[B3LYP] LiTiP2O7 [P21]: theoretical energy gap between occupied and unoccupied states = 3.280 eV, largest local spin magnetic moment μ_spin = 0.770 μ_B
[LDA] Mg3BN3 [P4/mmm], Sr substituting for Mg (4-fold site), 1 in 12: theoretical energy gap between occupied and unoccupied states = 0.000 eV
[r2SCANh] La3CrAlS7 [P63], neutral S vacancy (site 2 of 3), 24-atom cell: theoretical energy gap between occupied and unoccupied states = 0.789 eV, net spin magnetisation per cell = 8 μ_B, largest local spin magnetic moment μ_spin = 3.930 μ_B
[PBEsol] In7P4As3 [Cm]: theoretical energy gap between occupied and unoccupied states = 0.117 eV
[r2SCAN] Al₆NAsSb₄ [C2]: theoretical energy gap between occupied and unoccupied states = 0.114 eV
[PBEsol] In₆WO₁₂ [R3̄], N_O defect (4-fold site), x_N = 8.33%: theoretical energy gap between occupied and unoccupied states = 0.254 eV
[r2SCAN] Cd2Hg2SeTe3 [Amm2]: theoretical energy gap between occupied and unoccupied states = 0.075 eV
[PBEsol] Ag₂Sn₃Se₈ [C2/m], Ag_Sn⁰ defect (site 1 of 2), 26-atom supercell: theoretical energy gap between occupied and unoccupied states = 0.000 eV
[GW (G0W0 from r2SCAN)] Ca₂ZnO₃ [Immm], Va_O⁰ defect (site 1 of 2), 30-atom supercell: theoretical energy gap between occupied and unoccupied states = 2.178 eV
[mBEEF] In₁₆P₄SnAs₁₁ [P2]: theoretical energy gap between occupied and unoccupied states = 0.000 eV
[HISS] Ba2CuGe2O7 [P-421m]: theoretical energy gap between occupied and unoccupied states = 4.815 eV, largest local spin magnetic moment μ_spin = 0.811 μ_B
[HSE06+D3(BJ)] TaTe₃ [P2₁/m]: theoretical energy gap between occupied and unoccupied states = 0.000 eV
[LDA] ordered GeS₀.₅Te₀.₅ [Pmc2₁], Al_Ge defect (next to 1 S), 1 out of 16: theoretical energy gap between occupied and unoccupied states = 0.000 eV
[DD-RSH-CAM] SrH₄N₂ [Fddd], Lu_Sr defect, 1 out of 4: theoretical energy gap between occupied and unoccupied states = 0.000 eV
[r2SCAN+D3(BJ)] HfMoSb₄ [Cm], Mo_Hf⁰ defect, 48-atom supercell: theoretical energy gap between occupied and unoccupied states = 0.000 eV
[HSE06] InGa₄AlSb₆ [Cm], Va_Sb⁰ defect (site 2 of 4), 36-atom supercell: theoretical energy gap between occupied and unoccupied states = 0.000 eV
[LDA] Pb₃SnSe₃Te [P4mm], Va_Pb⁰ defect (site 2 of 3), 32-atom supercell: theoretical energy gap between occupied and unoccupied states = 0.000 eV
[HSE06] ordered Sn₀.₄Ge₀.₂Si₀.₄ [C2/m], In_Ge defect, 1 out of 6 (remark: doubtful: the cell isn't fully relaxed): theoretical energy gap between occupied and unoccupied states = 0.000 eV
[HSE06] GdH₂O₂Cl [P2₁/m], Va_Gd⁰ defect, 24-atom supercell: theoretical energy gap between occupied and unoccupied states = 2.645 eV, net spin magnetisation per cell = 22 μ_B, largest local spin magnetic moment μ_spin = 6.851 μ_B
[r2SCAN] Ga₅AlN₃Sb₃ [Cm]: theoretical energy gap between occupied and unoccupied states = 0.129 eV
[LDA] HfZrSe3Te [C2/m], neutral Zr-on-Hf antisite, 36-atom cell: theoretical energy gap between occupied and unoccupied states = 0.000 eV
[LDA] InGaAsSb [Pmn2₁]: theoretical energy gap between occupied and unoccupied states = 0.000 eV
[MS-B86bl] coesite (silicon(IV) oxide), Ir_Si defect (site 2 of 2), 1 out of 8: theoretical energy gap between occupied and unoccupied states = 0.876 eV
[HSE06+D3(BJ)] TeAsI [C2/m], Se substituting for As, 1 in 12: theoretical energy gap between occupied and unoccupied states = 0.000 eV
[r2SCAN] chalcopyrite CdGeAs2 [I-42d], Ag substituting for Ge, 1 in 8: theoretical energy gap between occupied and unoccupied states = 0.000 eV
[vdW-DF] cadmium(II) selenide (CdSe) [Fm3̄m], Sb_Cd defect, 1 out of 16: theoretical energy gap between occupied and unoccupied states = 0.000 eV
[r2SCAN+D3(BJ)-ATM] TiPdSi [Pnma]: theoretical energy gap between occupied and unoccupied states = 0.000 eV
[BEEF-vdW] AgHg₂BSe₄ [I4̄], K_Ag defect, 1 out of 4: theoretical energy gap between occupied and unoccupied states = 0.000 eV
[PBEsol+D3(BJ)] GaAl₅As₄Sb₂ [P3m1], Va_Sb⁰ defect (site 1 of 2), 48-atom supercell (remark: doubtful: the moment doesn't fit the electron count, so bands are partly filled on this k-mesh): theoretical energy gap between occupied and unoccupied states = 0.000 eV
[LDA] Ga₂B₅P₆Sb [R3m], Va_Ga⁰ defect (4-fold site), 42-atom supercell: theoretical energy gap between occupied and unoccupied states = 0.000 eV
[HSE06] Sr₄Ti₃O₁₀ [I4/mmm], Ga_Ti defect (site 2 of 2), x_Ga = 16.7%: theoretical energy gap between occupied and unoccupied states = 0.000 eV, largest local spin magnetic moment μ_spin = 0.107 μ_B
[PBEsol] naquite (iron monosilicide), Ti_Fe defect, x_Ti = 12.5%: theoretical energy gap between occupied and unoccupied states = 0.000 eV